[r2SCAN] TaIrRhZn [I-4m2]: energy of formation = -0.65 eV/atom
[PBEsol] In4GaAs5(11-20) surface [R3m], thickness t = 8.5 Å: ionization energy = 4.94 eV
[TASK] Sr2PbO4-type cadmium orthostannate: computed widest gap near the Fermi level = 1.974 eV, computed gap between filled and empty levels = 1.974 eV
[HISS] ZrSn3S7Se [Pm]: computed smallest direct gap = 1.989 eV
[HSE06] Mg14GaSn [P4/mmm]: density of states within about 0.4 eV of the Fermi level = 0.352 states/eV per atom
[HSE06] Ca2MgS3(100) surface [Immm], thickness t = 11.6 Å: computed band gap = 2.74 eV
[r2SCAN+D3(BJ)-ATM] ilmenite-type zinc metasilicate(11-20) surface [R-3], thickness t = 9.5 Å: computed band gap = 3.59 eV
[PBEsol] EuCoGe3 [I4mm]: volume = 17.6 Å³/atom